compound  case  functional  remark  result
Ge(100)-(2×1):H with one H per dimer atom  etch step (*Ge)2(*GeH)GeBr + HBr(g) → (*Ge)2GeBr2 + *GeH2 (HBr breaking the Ge-Ge dimer bond), A_cell = 1.28 nm²  transition-state theory on RPBE//r2SCAN+rVV10  r2SCAN+rVV10 missed its lab check on barriers  log10 of the forward rate per vacant site (s⁻¹) from the gas at a reactant partial pressure of 1 Torr and 25 °C -22.1; log10 of the forward rate per vacant site (s⁻¹) from the gas at a reactant partial pressure of 1 Torr and 250 °C -11.3; log10 of the forward rate per vacant site (s⁻¹) from the gas at a reactant partial pressure of 1 Torr and 600 °C -5.4
hydrogen-terminated silicon (110) with one Si-H bond per top-layer atom  etch step (*Si)(*SiH)2Si• + PF5(g) → (*Si)(*SiH)2SiF + PF4(g) (the dangling bond taking F from PF5), A_cell = 1.25 nm²  transition-state theory on HSE06-D3(BJ)//r2SCAN+rVV10  this method missed its lab check on barriers; semilocal DFT tends to lower or remove radicals' barriers  log10 of the forward rate per vacant site (s⁻¹) from the gas at a reactant partial pressure of 1 Torr and 25 °C -7.1; log10 of the forward rate per vacant site (s⁻¹) from the gas at a reactant partial pressure of 1 Torr and 250 °C -3.5; log10 of the forward rate per vacant site (s⁻¹) from the gas at a reactant partial pressure of 1 Torr and 600 °C -1.4; log₁₀[k(25 °C)/s⁻¹] for reaction from the adsorbed complex 2.1; log₁₀[k(250 °C)/s⁻¹] for reaction from the adsorbed complex 6.3
α-cristobalite SiO2(101) with a single-silanol density of 4.9 nm⁻²  reaction O-Si(SiCl3)Cl2* + H2O → O-SiCl2(OH)* + SiHCl3 (co-reactant's ligand exchange; following O-H* + Si2Cl6 → O-Si(SiCl3)Cl2* + HCl; the grafted Si is bonded to one O of the surface; SiCl3 = trichlorosilyl), A_cell = 1.63 nm²  transition-state theory on HSE06-D3(BJ)//r2SCAN+rVV10  r2SCAN+rVV10 missed its lab check on barriers; a higher saddle may lie on the way; other bonds change too  log10 of the gas-surface reaction rate per available site (s⁻¹) at a reactant partial pressure of 1 Torr and 100 °C -13.8; log10 of the gas-surface reaction rate per available site (s⁻¹) at a reactant partial pressure of 1 Torr and 200 °C -10.6; log10 of the gas-surface reaction rate per available site (s⁻¹) at a reactant partial pressure of 1 Torr and 300 °C -8.4; log10 of the gas-surface reaction rate per available site (s⁻¹) at a reactant partial pressure of 1 Torr and 400 °C -6.9; log10(k_f/s⁻¹) at 100 °C starting from the adsorbed pre-reaction complex -11.5; log10(k_f/s⁻¹) at 200 °C starting from the adsorbed pre-reaction complex -6.5